DFT results

[r2SCAN+rVV10] CsSrGaS3 (Cmcm): electron density of states mass = 0.52 m_e, effective density of conduction states at 300 K = 9.4e+18 per cm³, distance to the next conduction band = 0.35 eV, hole mass = 1.4 m_e, hole density of states mass = 3.1 m_e, effective density of valence states at 300 K = 1.4e+20 per cm³
[r2SCAN] CuInHfSe3 (P2_1/m): electron density of states mass = 1.1 m_e, effective density of conduction states at 300 K = 2.9e+19 per cm³, distance to the next conduction band = 0.15 eV, hole mass = 1.4 m_e, hole density of states mass = 3.3 m_e, effective density of valence states at 300 K = 1.5e+20 per cm³
[r2SCAN] KCd(CO3)F (P-6c2): electron density of states mass = 0.56 m_e, effective density of conduction states at 300 K = 1.1e+19 per cm³, distance to the next conduction band = 1.68 eV, hole mass = 6.2 m_e, hole density of states mass = 24 m_e, effective density of valence states at 300 K = 3e+21 per cm³
[r2SCAN+U] Co6OF11 (C2): electron density of states mass = 12 m_e, effective density of conduction states at 300 K = 1.1e+21 per cm³, distance to the next conduction band of its spin = 0.22 eV, distance to the conduction bottom of the other spin = 2.15 eV, hole mass = 21 m_e, hole density of states mass = 18 m_e
[r2SCAN+U] DyMnO3 (P6_3cm): electron density of states mass = 0.99 m_e, effective density of conduction states at 300 K = 2.5e+19 per cm³, distance to the next conduction band of its spin = 0.00 eV, distance to the conduction bottom of the other spin = 0.61 eV, hole mass = 6.4 m_e, hole density of states mass = 5.7 m_e
[r2SCAN] SrAgBeF5 (Cmcm): electron density of states mass = 0.69 m_e, effective density of conduction states at 300 K = 1.4e+19 per cm³, distance to the next conduction band = 2.38 eV, hole mass = 4.8 m_e, hole density of states mass = 9.8 m_e, effective density of valence states at 300 K = 7.7e+20 per cm³
[r2SCAN] CsAlSnF6 (Cm): electron density of states mass = 0.97 m_e, effective density of conduction states at 300 K = 2.4e+19 per cm³, distance to the next conduction band = 1.73 eV, hole mass = 2.4 m_e, hole density of states mass = 6.7 m_e, effective density of valence states at 300 K = 4.4e+20 per cm³
[r2SCAN+U] K3Ni2Cl7 (I4/mmm): electron density of states mass = 4.7 m_e, effective density of conduction states at 300 K = 2.5e+20 per cm³, distance to the next conduction band of its spin = 0.00 eV, hole mass = 5.1 m_e, hole density of states mass = 8.3 m_e, effective density of valence states at 300 K = 5.9e+20 per cm³